{"formula": "an isolated pair of neutral B and Sc atoms", "case": "lowest electronic state found, spin-unrestricted", "xc": "scalar-relativistic r2SCAN", "net number of unpaired spins (0.8 Å apart)": 0.00, "net number of unpaired spins (0.9 Å apart)": 0.00, "net number of unpaired spins (1 Å apart)": 0.00, "net number of unpaired spins (1.1 Å apart)": 0.00, "net number of unpaired spins (1.2 Å apart)": 0.00, "net number of unpaired spins (1.3 Å apart)": 0.00}
{"formula": "molybdenum–bismuth neutral-atom pair in isolation", "case": "lowest state identified, spin-unrestricted SCF", "xc": "scalar-relativistic CCSD(T)", "remark": "unlike r2SCAN's", "net number of unpaired spins (0.5 Å apart)": 3, "net number of unpaired spins (1.5 Å apart)": 1}
{"formula": "free pair of neutral lanthanum atoms", "case": "lowest state identified, spin-unrestricted SCF", "xc": "scalar-relativistic MP2", "remark": "unlike r2SCAN's", "net number of unpaired spins (1.1 Å apart)": 0.00, "net number of unpaired spins (2 Å apart)": 0.00, "net number of unpaired spins (2.6 Å apart)": 0.00}
{"formula": "an isolated pair of neutral P and Pb atoms", "case": "lowest electronic state found, spin-unrestricted", "xc": "scalar-relativistic r2SCAN", "net number of unpaired spins (0.7 Å apart)": 1, "net number of unpaired spins (0.8 Å apart)": 1, "net number of unpaired spins (0.9 Å apart)": 1, "net number of unpaired spins (1 Å apart)": 1, "net number of unpaired spins (1.1 Å apart)": 1, "net number of unpaired spins (1.2 Å apart)": 1}
{"formula": "barium–bismuth neutral-atom pair in isolation", "case": "lowest state identified, spin-unrestricted SCF", "xc": "scalar-relativistic r2SCAN", "net number of unpaired spins (1 Å apart)": 1, "net number of unpaired spins (1.1 Å apart)": 1, "net number of unpaired spins (1.2 Å apart)": 1, "net number of unpaired spins (1.3 Å apart)": 1, "net number of unpaired spins (1.4 Å apart)": 1, "net number of unpaired spins (1.5 Å apart)": 1}
{"formula": "germanium–yttrium neutral-atom pair in isolation", "case": "lowest state identified, spin-unrestricted SCF", "xc": "scalar-relativistic Hartree-Fock", "remark": "unlike r2SCAN's", "net number of unpaired spins (0.3 Å apart)": 3, "net number of unpaired spins (0.35 Å apart)": 3, "net number of unpaired spins (0.4 Å apart)": 3, "net number of unpaired spins (0.8 Å apart)": 3}
{"formula": "an isolated pair of neutral I and Cs atoms", "case": "lowest electronic state found, spin-unrestricted", "xc": "scalar-relativistic r2SCAN", "net number of unpaired spins (0.35 Å apart)": 2, "net number of unpaired spins (0.4 Å apart)": 2, "net number of unpaired spins (0.45 Å apart)": 2, "net number of unpaired spins (0.5 Å apart)": 2, "net number of unpaired spins (0.7 Å apart)": 0.00, "net number of unpaired spins (0.8 Å apart)": 4}
{"formula": "an isolated pair of neutral Fe and Pd atoms", "case": "lowest electronic state found, spin-unrestricted", "xc": "scalar-relativistic LDA", "remark": "unlike r2SCAN's", "net number of unpaired spins (1.4 Å apart)": 2}
{"formula": "xenon–mercury neutral-atom pair in isolation", "case": "lowest state identified, spin-unrestricted SCF", "xc": "scalar-relativistic r2SCAN", "net number of unpaired spins (0.9 Å apart)": 0.00, "net number of unpaired spins (1 Å apart)": 0.00, "net number of unpaired spins (1.1 Å apart)": 0.00, "net number of unpaired spins (1.2 Å apart)": 0.00, "net number of unpaired spins (1.3 Å apart)": 0.00, "net number of unpaired spins (1.4 Å apart)": 0.00}
{"formula": "an isolated pair of neutral Cr and Te atoms", "case": "lowest electronic state found, spin-unrestricted", "xc": "scalar-relativistic r2SCAN", "net number of unpaired spins (0.4 Å apart)": 2, "net number of unpaired spins (0.45 Å apart)": 4, "net number of unpaired spins (0.5 Å apart)": 2, "net number of unpaired spins (0.6 Å apart)": 2, "net number of unpaired spins (0.7 Å apart)": 2, "net number of unpaired spins (0.8 Å apart)": 2}
{"formula": "an isolated pair of neutral Ag and Te atoms", "case": "lowest electronic state found, spin-unrestricted", "xc": "scalar-relativistic r2SCAN", "net number of unpaired spins (0.35 Å apart)": 3, "net number of unpaired spins (0.4 Å apart)": 3, "net number of unpaired spins (0.45 Å apart)": 1, "net number of unpaired spins (0.5 Å apart)": 1, "net number of unpaired spins (0.6 Å apart)": 1, "net number of unpaired spins (0.7 Å apart)": 1}
{"formula": "cobalt–iodine neutral-atom pair in isolation", "case": "lowest state identified, spin-unrestricted SCF", "xc": "scalar-relativistic PBE0", "remark": "unlike r2SCAN's", "net number of unpaired spins (0.35 Å apart)": 2}
{"formula": "scandium–tellurium neutral-atom pair in isolation", "case": "lowest state identified, spin-unrestricted SCF", "xc": "scalar-relativistic MP2", "remark": "unlike r2SCAN's", "net number of unpaired spins (1.5 Å apart)": 1}
{"formula": "magnesium–gold neutral-atom pair in isolation", "case": "lowest state identified, spin-unrestricted SCF", "xc": "scalar-relativistic ωB97M-V", "remark": "unlike r2SCAN's", "net number of unpaired spins (0.45 Å apart)": 1, "net number of unpaired spins (0.7 Å apart)": 1, "net number of unpaired spins (1.1 Å apart)": 1}
{"formula": "technetium–iodine neutral-atom pair in isolation", "case": "lowest state identified, spin-unrestricted SCF", "xc": "scalar-relativistic MP2", "remark": "unlike r2SCAN's", "net number of unpaired spins (1.5 Å apart)": 0.00}
{"formula": "an isolated pair of neutral O and I atoms", "case": "lowest electronic state found, spin-unrestricted", "xc": "scalar-relativistic r2SCAN", "net number of unpaired spins (1.8 Å apart)": 1}
{"formula": "an isolated pair of neutral Ar and Ru atoms", "case": "lowest electronic state found, spin-unrestricted", "xc": "scalar-relativistic CCSD(T)", "remark": "unlike r2SCAN's", "net number of unpaired spins (0.4 Å apart)": 0.00, "net number of unpaired spins (1 Å apart)": 0.00}
{"formula": "titanium–chromium neutral-atom pair in isolation", "case": "lowest state identified, spin-unrestricted SCF", "xc": "scalar-relativistic MP2", "remark": "less sure, as one determinant describes the pair poorly; unlike r2SCAN's", "net number of unpaired spins (1.4 Å apart)": 0.00, "net number of unpaired spins (1.5 Å apart)": 0.00, "net number of unpaired spins (1.6 Å apart)": 0.00}
{"formula": "magnesium–calcium neutral-atom pair in isolation", "case": "lowest state identified, spin-unrestricted SCF", "xc": "scalar-relativistic MP2", "remark": "unlike r2SCAN's", "net number of unpaired spins (2.2 Å apart)": 2}
{"formula": "an isolated pair of neutral Mn and Ta atoms", "case": "lowest electronic state found, spin-unrestricted", "xc": "scalar-relativistic MP2", "remark": "less sure, as one determinant describes the pair poorly; unlike r2SCAN's", "net number of unpaired spins (1.8 Å apart)": 2, "net number of unpaired spins (2 Å apart)": 2}
{"formula": "sulfur–krypton neutral-atom pair in isolation", "case": "lowest state identified, spin-unrestricted SCF", "xc": "scalar-relativistic r2SCAN", "net number of unpaired spins (1.8 Å apart)": 0.00, "net number of unpaired spins (2 Å apart)": 0.00, "net number of unpaired spins (2.2 Å apart)": 0.00, "net number of unpaired spins (2.4 Å apart)": 2, "net number of unpaired spins (2.6 Å apart)": 2, "net number of unpaired spins (2.8 Å apart)": 2}
{"formula": "cadmium–tellurium neutral-atom pair in isolation", "case": "lowest state identified, spin-unrestricted SCF", "xc": "scalar-relativistic r2SCAN", "net number of unpaired spins (2.6 Å apart)": 0.00}
{"formula": "cobalt–tungsten neutral-atom pair in isolation", "case": "lowest state identified, spin-unrestricted SCF", "xc": "scalar-relativistic Hartree-Fock", "remark": "unlike r2SCAN's", "net number of unpaired spins (1.6 Å apart)": 1}
{"formula": "lithium–lutetium neutral-atom pair in isolation", "case": "lowest state identified, spin-unrestricted SCF", "xc": "scalar-relativistic r2SCAN", "net number of unpaired spins (0.125 Å apart)": 6, "net number of unpaired spins (0.15 Å apart)": 4, "net number of unpaired spins (0.2 Å apart)": 4, "net number of unpaired spins (0.25 Å apart)": 4, "net number of unpaired spins (0.3 Å apart)": 4, "net number of unpaired spins (0.35 Å apart)": 4}